Pt-Au compound PtAu₄ (R3̄m), (0001) surface
functional: r²SCAN
vacuum work function: 5.2 eV

Y-Cu-Zn compound YCuZn₄ (P6̄m2), (112̄2) surface
functional: PBEsol
vacuum work function: 4.1 eV

iridium platinum beryllium silicide (Ir₂Pt₆BeSi₃) (Cmmm), (241) surface
functional: r²SCAN
vacuum work function: 5.2 eV

nickel copper aluminum germanide (NiCuAl₃Ge) (R3m), (112̄0) surface, no spin
functional: r²SCAN
vacuum work function: 4.5 eV

Fe-Co-Ru compound Fe₂CoRu (Fm3̄m), (331) surface
functional: r²SCAN
vacuum work function: 4.5 eV

Fe3Ni (P4/mmm), (203) surface
functional: r²SCAN
vacuum work function: 4.6 eV

Bi₂SbTe (R3̄m), (101̄7) surface
functional: r²SCAN+rVV10
vacuum work function: 4.2 eV

strontium titanium tantalum oxide (Sr₂TiTaO₆) (Fm3̄m), (111) surface
functional: r²SCAN
vacuum work function: 2.7 eV